Ga2In2IrSr (space group #51), (001) slab, film 7.3 angstroms in thickness / DFT-PBEsol / specific surface energy: 0.88 J/m2
AlSc2Y3N6 (space group #12), (010) slab, film 14.7 angstroms in thickness / HISS (remark: doubtful: it includes the strain energy of another functional's geometry) / specific surface energy: 2.52 J/m2
CsCl-type CoSi (space group Pm-3m) / N12 / average DOS within approximately ±0.4 eV of the Fermi level: 0.718 states/eV per atom / spin polarization around the Fermi energy: -35.26 % / maximum local spin moment: 0.480 μB
RuY3O6 (space group #148), neutral Y-on-Ru antisite (site 1 of 2), simulation box of 40 atoms / hybrid DFT (HSE06) (remark: doubtful) / calculated widest DOS gap near the Fermi level E_F: 1.459 eV
Cu2CeSi2 (space group #139), neutral Cu-site vacancy, simulation box of 25 atoms / DFT (r2SCAN) / average outward displacement of the defect's nearest neighbors: -0.049 angstrom / maximum host-atom displacement: 0.066 angstrom
MgBaAsF, film with its surfaces parallel to the (100) planes, ~11 Å thick, indexed on the ordered crystal's axes, outermost As replaced by Sb / DFT (r2SCAN) / calculated direct band gap: 1.001 eV
PbGeI4 (space group C2/m), sheet, 4 layers / rVV10 / CBM depth below vacuum: 4.15 eV
ordered Hf0.75Zr0.25C (space group #221), neutral C-site vacancy (next to 4 Hf and 2 Zr), simulation box of 32 atoms / hybrid DFT (HSE06) / average DOS within approximately ±0.4 eV of the Fermi level: 0.141 states/eV per atom
CoCu5Al (space group R3m), (11-20) surface, 3.8 Å film / DFT (r2SCAN) / net spin moment: 0.28 Bohr magnetons per atom
WTi2Si2 (space group #127), (100) slab, film 9.7 angstroms in thickness / DFT-PBEsol / average DOS within approximately ±0.2 eV of the Fermi level: 0.746 states/eV per atom
V3P (space group I-4) / DFT (r2SCAN) / lattice parameter along the a axis: 9.307 angstrom / cell length c: 4.703 angstrom
Tl2FrCl3 (space group #139), neutral Fr-site vacancy, simulation box of 30 atoms / SOGGA / calculated widest DOS gap near the Fermi level E_F: 3.000 eV / calculated energy gap between occupied and unoccupied states: 0.000 eV
Ga6PAs5 (space group #25), Ga-site Al (site 3 of 4), site fraction 1/12 / hybrid DFT (HSE06) / calculated widest DOS gap near the Fermi level E_F: 1.696 eV / calculated energy gap between occupied and unoccupied states: 1.696 eV
ordered W0.625Mo0.375 (space group #123), (110) slab, film 6.7 angstroms in thickness / PET-OMat-S (machine-learned potential) / specific surface energy: 3.08 J/m2
HgCu2SiSe2Te2 (space group #42) / hybrid DFT (HSE06) / ΔH_f: -0.32 eV/atom
K2IrO4 (space group C2/m) / hybrid DFT (HSE06) (remark: doubtful: it includes the strain energy of another functional's geometry) / ΔH_f: -1.06 eV/atom